DFT results

r2SCAN+rVV10 run on ordered Rb1.5Na0.5S in Ibam finished: density-of-states mass of conduction electrons = 0.33 m0, effective density of states in the conduction band at 300 K = 4.8e+18 cm⁻³, gap to the next-higher conduction band = 1.37 eV, effective hole mass = 5.0 m0, valence-band density-of-states effective mass = 6.1 m0, valence band effective density of states Nv at 300 K = 3.8e+20 cm⁻³
r2SCAN+rVV10 shifted to the HSE06 gap run on HoBr2Cl in C2/m finished: long-wavelength limit of the optical refractive index n∞ = 1.82, high-frequency relative permittivity = 3.31, real part of the complex refractive index at 589 nm = 1.86, birefringence in the long-wavelength limit = 0.050, optical birefringence at 589 nm = 0.056, Abbe coefficient = 31